Simulation summary

α-cristobalite SiO2(101) with 4.9 single silanols per nm², Cr atom (in CrHO3; bonded to 3 O, and to O of the surface) of the adsorbed product of the step O-CrO2Cl* + H2O → O-CrO2(OH)* + HCl (earlier: CrO2Cl2 binds at O-H and loses Cl as HCl), coverage 0.61 per nm² by r²SCAN+rVV10 (remark: the product may have lower forms) → shortest bond length Cr-O 1.56 Å, longest bond length Cr-O 1.75 Å, bond length Cr-O (to the surface) 1.75 Å, height above the adsorbate-free surface's top heavy atom 1.3 Å